Zn₈TeSe₇ (space group No. 216), Co_Zn defect, site 16e at 0.13 0.13 0.13; r²SCAN with HSE06 band edges; number of unpaired electrons (q = 0) 3; number of unpaired electrons (q = -1) 2
Re3S4Br (space group P21/c), (001) surface, ending in Br over S, ReS2 and 2 Re, from the bulk band edges; r²SCAN; IP 6.8 eV
B1 yttrium arsenide, dilute Ta solute; r²SCAN (remark: it replaces Y; with a chemical potential of -3.63 eV for the replaced atom); heat of solution ΔH_sol from the pure element -0.03 eV
AgAlO2 (space group P63/mmc), Be on Al's site; r²SCAN with HSE06 band edges (remark: further charges may be stable); acceptor level (0/-) above Ev 0.56 eV; acceptor level (0/-) below Ec 2.29 eV
Ag₂GaAlO₄ (space group No. 164), v_O defect, site 2d at 1/3 2/3 0.08; r²SCAN with HSE06 band edges (remark: further charges may be stable); emission bandwidth at 300 K for hole capture by a center of charge 0 0.43 eV
ZnSnSb₀.₅P₁.₅ (space group No. 122), random alloy; HSE06; computed band gap including spin-orbit coupling 1.01 eV; computed bowing parameter b of the energy gap 1.79 eV; bowing parameter with spin-orbit coupling 1.95 eV
BiCuO₂ (space group No. 11), Hᵢ defect; r²SCAN+rVV10 with HSE06 band edges; emission bandwidth at 300 K for hole capture by a center of charge -1 0.45 eV
β-stannous fluoride (101) (space group No. 19), Sn-terminated, with F beneath; r²SCAN; change in distance of the outermost Sn atoms from the slab midplane on relaxation -0.20 Å
cubic holmium oxide (111), terminated by 3 O, with 3 O and 3 O beneath; r²SCAN; change in distance of the outermost O atoms from the slab midplane on relaxation -0.07 Å
MgCd₃Se₄ (100) (space group No. 215), terminated by half a plane of Cd, with 2 Se beneath; r²SCAN+rVV10; specific surface energy 0.6 J/m^2
PdGe₀.₇₅Si₀.₂₅ (space group No. 62), random alloy; r²SCAN; mixing enthalpy ΔH_mix 3.0 meV atom⁻¹; mixing enthalpy interaction parameter 0.032 eV per shared site; density ρ 8.82 g/cm^3; departure of the cell volume from Vegard's law (positive if larger) 0.1 %
Au (space group Fm-3m), dilute Al solute; r²SCAN (remark: it replaces Au); heat of solution ΔH_sol from the pure element -0.78 eV; solution energy at the solubility limit 0.28 eV; volume change -2.8 Å³ per solute atom; maximum binding energy between the solute and a neighbouring vacancy 0.07 eV